Computed values

crystal & symmetry & theory & lowest optical phonon frequency at Γ (imaginary shown as negative) [cm⁻¹] \\
\hline
Mo1 Nb1 Ta1 W1 & F4̄3m & DFT-PBEsol & 178.0 \\